[DFT (r2SCAN)] indium gallium oxide (amorphous, 1 In per 2 Ga), O atom (bonded to 2 In and 1 Ga; 2.19 Å from the defect) at an O vacancy holding one H (charge -1; as H on metal; the missing O was bonded to 4 In; nearest metals In at 2.0 Å, In at 2.1 Å, In at 2.2 Å, In at 2.8 Å and Ga at 3.3 Å) (remark: not checked against measurements; a learned potential made the glass; metals trap two of the electrons, and in HSE06 such forms are almost never as stable as charge +1; without the cell's charged background, about 0.2 eV higher per unit of positive charge; with the core hole its sign may differ): initial-state O 1s binding energy relative to the average for oxygen in the defect-free film = -0.50 eV, defect-induced initial-state shift in the O 1s binding energy of the same atom = -0.12 eV
[DFT (r2SCAN)] amorphous Ga2O3, O atom (bonded to 3 Ga; 2.89 Å from the defect) at an O vacancy holding two H (charge +2; as one H on metal and a hydroxyl; the missing O was bonded to 3 Ga; nearest metals Ga at 1.8 Å, Ga at 1.9 Å, Ga at 2.2 Å, Ga at 2.8 Å and Ga at 2.9 Å) (remark: such values missed their lab check; a learned potential made the glass): nuclear quadrupole coupling constant C_Q of ¹⁷O = 5.43 MHz, electric field gradient asymmetry parameter = 0.63
[r2SCAN with HSE06 band edges] BN [F-43m], P on N's site, with the pure elements as reservoirs (remark: not converged with the cell's size; not checked against measurements): defect formation enthalpy with the Fermi energy at midgap = 7.14 eV, defect charge state q (EF at midgap) = 0.00 e
[r2SCAN+rVV10] SiH2I2 on clean Ir(111), coverage 0.98 per nm², intact (remark: at best metastable, as a reacted form is lower in r2SCAN+rVV10): shortest I-Ir bond length between adsorbate and surface = 2.73 Å, largest Δr(I–Si) upon adsorption = 0.045 Å, largest Δr(Si–H) upon adsorption = 0.012 Å